DFT results

1. ZnMgSiO₄ (Pmc2₁, #26), neutral Si vacancy defect, supercell of 28 atoms: HSE06 (remark: doubtful) theoretical maximum bandgap in the neighbourhood of the Fermi energy 2.574 eV, theoretical ε(lowest unoccupied) − ε(highest occupied) 1.026 eV, net spin magnetisation per cell 2 μ_B, largest single-site spin moment (m_max) 0.699 μ_B
2. Ni₅GeAs₂, (001)-oriented slab, thickness t ≈ 11 Å (ordered-cell indices), P substitution at the outermost As sites: r²SCAN workfunction 5.3 eV
3. AgRuSrP (P4/nmm, #129), neutral Sr vacancy defect, 32 atoms per supercell, pure elements as reference: PBEsol E_form 2.6 eV
4. Mo₅Hf₅Ge₆ (P321, #150), neutral Mo on the Hf site (8-fold site), 32 atoms per supercell, pure elements as reference: PET-MAD-S 1.6 (machine-learned potential) E_form 1.1 eV
5. Pd₂Ca₃ (P4/mbm, #127), neutral Ca vacancy defect (4-fold site), supercell of 30 atoms: HSE06 average DOS within approximately ±0.4 eV of the Fermi level 0.393 states/eV per atom
6. Ga₄Pt₅Ba₂ (Fmmm, #69), neutral Pt vacancy defect (site 2 of 3), supercell of 33 atoms: HSE06 average DOS within approximately ±0.4 eV of the Fermi level 0.334 states/eV per atom
7. CaLa2Zn (Immm): PBEsol average DOS within approximately ±0.4 eV of the Fermi level 1.078 states/eV per atom
8. Pt5Pd4 (Immm), (010) surface, 16.5 Å film: rMS-RPBEl theoretical bandgap 0.0 eV
9. Nb₃Ti₅CN₇ (Cm, #8), substitutional Bi on the Ti site (site 3 of 4), substitution level 1/10: r²SCAN average DOS within approximately ±0.4 eV of the Fermi level 0.376 states/eV per atom
10. Zn₃AuMg₂ (R-3m, #166): HSE06 ΔEf -0.3 eV atom⁻¹
11. ZrTiSe2Te2, P substituting for Te (site 4 of 4) in a sheet, 1 in 12: AM05 workfunction 5.2 eV
12. Ni₂CoFe₄Mn (P2/m, #10), neutral Co on the Fe site (next to 4 Fe, 4 Mn and 4 Ni), supercell of 32 atoms: r²SCAN average DOS within approximately ±0.4 eV of the Fermi level 0.843 states/eV per atom, degree of spin polarisation around EF -53.48 %, net spin magnetisation per cell 66.46 μ_B, largest single-site spin moment (m_max) 3.032 μ_B
13. ZrRb₂Cl₄Br₂ (I4/m, #87), (101) surface, d_slab = 17.9 Å: HSE06 E_vac − E_CBM 3.0 eV
14. Hf3Ge2 (P4/mbm), Ca substituting for Hf (4-fold site), 1 in 18: PET-OMAD-S (machine-learned potential) energy of substitution 1.3 eV
15. Sn₄Pt₃La₂Mg (C222, #21), substitutional Bi on the Sn site (site 3 of 3), substitution level 1/12: BEEF-vdW average DOS within approximately ±0.4 eV of the Fermi level 0.406 states/eV per atom
16. In4Sn5 (C2/m), (010) surface, 7.2 Å film: HSE06 (remark: doubtful) average DOS within approximately ±0.2 eV of the Fermi level 0.256 states/eV per atom